DFT results

## silicon (Fd-3m, No. 227), vacancy-type Frank partial with interstitial Fe at its core,, Burgers vector 1/3⟨111⟩, line along ⟨110⟩, fault plane (111), core structure: 5/7 ring, with every atom fourfold, one defect per 15.4 Å of line
r2SCAN results
distance from Fe to its nearest atom (at the core, charge +1): 2.32 Å
Löwdin charge of Fe (at the core, charge +1): 0.76 e
Hirshfeld moment of Fe (at the core, charge +1): 2.50 μB
distance of its best site from the core's centre (charge +1): 1.9 Å
excess Voronoi volume of its best site in the clean core (charge +1): 2.8 %